Simulation summary

As3Ca2CsMg2 (Pmmm) by r2SCAN → effective mass of electrons 0.21 mₑ
C2H4Sb4 (Cc) by MS-B86bl → effective mass of electrons 0.47 mₑ